crystal	space group	case	functional	remark	result	measured
zinc silicate-V	Imma	Se(O) (site 1 of 4), 1 in 16	r²SCAN50	-	computed max. energy gap near E_F 5.786 eV; computed HOMO-LUMO gap 5.786 eV	undoped Zn2SiO4 (willemite, R-3): band gap = 5.4 eV
CuUBa2O6(100) slab	I4/m	5.7 Å film	HISS	-	IP 6.02 eV	-
AlPt6Mg5	Immm	Pt(Mg)[0] (site 2 of 3), 24-atom cell, from the pure elements	r²SCAN+SOC	doubtful: it includes the strain energy of another functional's geometry	formation energy E_f 1.51 eV	-
GaAuLa6	C2/m	Li(Au), 1 in 4	r²SCAN+SOC	doubtful: the cells may differ in a second way, such as a distortion that only some of them made, so their differences needn't come from the stated change	D(E) averaged from about 0.4 eV below to about 0.4 eV above E_F 1.153 states/eV per atom	-
Ta2Ti2C3(001) slab	C2/m	10.4 Å film	PET-OMAD-S (machine-learned potential)	-	γ_surf 2.21 J/m2	-
Y8CN3	R-3m	Hf(Y) (next to 3 N), 1 in 32	r²SCAN	-	D(E) averaged from about 0.4 eV below to about 0.4 eV above E_F 0.680 states/eV per atom	-
Ga2AuPd5Sr2	P4mm	-	MACE-MPA-0 (machine-learned potential)	doubtful: the cell and its end members may not have kept one structure	alloy formation enthalpy from the P4/nmm parent compounds SrAu3Ga and SrPd3Ga -9.323 meV per atom	-
W2ZrHfC4(010) slab	C2/m	4.7 Å film	HSE	-	work function Φ 3.98 eV	-
HfB12 (hafnium dodecaboride)	Fm-3m	(001)-oriented surface, 3.7 Å film	r²SCAN	-	average nearest-neighbor distance ⟨d_NN⟩ 1.744 Å; slab thickness between the outermost nuclei 2.476 Å; shortest interatomic distance 1.646 Å	-
ScY2Mg	P4mm	-	HISS	-	D(E) averaged from about 0.2 eV below to about 0.2 eV above E_F 0.838 states/eV per atom; mean Fermi velocity ⟨v_F⟩ 2.934 10⁵ m/s	-
Zr4I8BrCl3	Cm	-	r²SCAN+D3(BJ)	-	volume 36.2 Å³ per atom	-
PtTi2Si2(100) slab	P4/mbm	15.4 Å film	r²SCAN	-	average nearest-neighbor distance ⟨d_NN⟩ 2.457 Å; slab thickness between the outermost nuclei 14.36 Å; shortest interatomic distance 2.311 Å	-
LuY2La3O9	P3m1	v(Y)[0] (site 1 of 2), 30-atom cell	HSE	doubtful: the run may have ended in a false, metastable or unconverged electronic or spin state	computed max. energy gap near E_F 1.429 eV; computed HOMO-LUMO gap 0.000 eV; maximum local spin moment 0.538 μ_B	-
CuAu2Sc3	P4/mmm	-	BLYP	-	D(E) averaged from about 0.2 eV below to about 0.2 eV above E_F 0.744 states/eV per atom	-
RuAl6	Cmcm	Ge substituting for Ru, 1 in 4	AM05	-	D(E) averaged from about 0.4 eV below to about 0.4 eV above E_F 0.374 states/eV per atom	-
Ba2Bi2O2Te3	C2/m	(010) surface, 4.3 Å film	r²SCAN	-	IP 4.94 eV	-